First-principles data

formula  symmetry  case  functional  extinction ratio of the wire-grid polarizer at 193 nm [dB]  transmittance of the wire-grid polarizer at 193 nm [%]
ScAlCO  P63mc  -  Meep, on r2SCAN with the gap of HSE06  36.7  20
Cu3Au7  P4/mmm  gap: HSE06, wavelength: 193, period: 100, width: 30, height: 150  Meep, on PBEsol  20.1  27
La3ZrO  Pm-3m  -  Meep, on r2SCAN  5.5  19
MgCd2Te3  Cc  -  Meep, on r2SCAN with the gap of HSE06  25.9  29
beta-strontium carbodiimide  -  -  Meep, on r2SCAN with the gap of HSE06  13.9  45
BaPb(BO3)2  R-3  -  Meep, on r2SCAN with the gap of HSE06  11.1  44
Cs2Th2S5  Cmce  -  Meep, on r2SCAN+rVV10 with the gap of HSE06  38.1  26
In4SbS8  F-43m  -  Meep, on r2SCAN+rVV10  26.5  29
CsCdAsO4  P2_1/m  -  Meep, on r2SCAN with the gap of HSE06  7.1  62
Gd5Ru2O12  C2/m  -  Meep, on r2SCAN with the gap of HSE06  24.0  29
Au3Pb  I4/mmm  -  Meep, on r2SCAN  12.4  25
Mg3NiO4  Pm-3m  -  Meep, on r2SCAN+U with the gap of HSE06  8.8  49